DFT results

Hf2TiNbN4 (#160), (11-20) slab, slab thickness = 7.8 Å | PBEsol | work function Φ: 3.52 eV
Nb6Mn5Ru (#71), (0 0 1) slab, slab thickness = 6.5 Å | PBEsol | work function Φ: 4.47 eV
V5Al (#65), (1 0 0) slab, slab thickness = 6.4 Å | BEEF-vdW | work function Φ: 5.05 eV
Y3AsS2 (#164), (11-20) slab, slab thickness = 7.9 Å | HSE06 | work function Φ: 2.96 eV
Ti2O3, film with its surfaces parallel to the (11-20) planes, ~8 Å thick, outermost O replaced by S | HSEsol | work function Φ: 4.98 eV
Zr2PtGe (#11), (1 0 0) slab, slab thickness = 10.2 Å | LDA | work function Φ: 4.11 eV
Hf2Zr2CN (#65), (1 0 0) slab, slab thickness = 15.1 Å | optB88-vdW | work function Φ: 2.96 eV
WPt3Cu2 (#123), (1 1 0) slab, slab thickness = 5.9 Å | LDA | work function Φ: 5.23 eV
ordered Mg0.2Zn0.8Zr (#123), (1 0 1) slab, slab thickness = 13.0 Å | HSE06 | work function Φ: 3.86 eV
TiAuAl (#216), (1 1 0) slab, slab thickness = 6.4 Å | LDA | work function Φ: 4.04 eV
Zr4AgZn (P4/mmm), (110) surface, 4.6 Å film | HISS+SOC | work function Φ: 4.03 eV
Y5RhPd4 (#123), (1 1 0) slab, slab thickness = 9.8 Å | HSE06 | work function Φ: 3.25 eV
V4InAlC2 (P-6m2), (11-20) surface, 4.4 Å film | HSEsol | work function Φ: 4.30 eV
ordered Ba0.5Ca0.5Ni2Ge (#187), (11-20) slab, slab thickness = 6.1 Å | PBEsol | work function Φ: 3.41 eV
anticotunnite Mg2Si, (0 1 0) slab, slab thickness = 4.2 Å | PBEsol | work function Φ: 3.28 eV
Ta5W4Al (P4/mmm), (110) surface, 6.9 Å film | PBEsol | work function Φ: 4.91 eV
Nb3B4 (#71), (1 0 0) slab, slab thickness = 6.3 Å | r2SCAN+SOC | work function Φ: 4.11 eV [measured: Nb3B4 (Immm): work function 3.89 eV (298 K)]
La2PdZn (P21/m), (110) surface, 10.6 Å film | r2SCAN | work function Φ: 3.78 eV
ordered PtGe0.5Sn0.5 (#59), (1 0 0) slab, slab thickness = 11.9 Å | v2-sregTM | work function Φ: 4.68 eV
Mg3Y3PtPd2 (#189), (10-10) slab, slab thickness = 6.3 Å | WC | work function Φ: 2.65 eV
Ca3YZr2N6 (#12), (0 1 0) slab, slab thickness = 5.0 Å | r2SCAN | work function Φ: 3.69 eV
TiAuCuIn (#216), (1 1 0) slab, slab thickness = 9.0 Å | vdW-DF2 | work function Φ: 4.48 eV
Hf3TaS2Se6 (P2/m), sheet, 2 layers | rVV10 | work function Φ: 5.11 eV
Nb6Mn7 (#166), (10-11) slab, slab thickness = 12.4 Å | r2SCAN (remark: doubtful) | work function Φ: 4.12 eV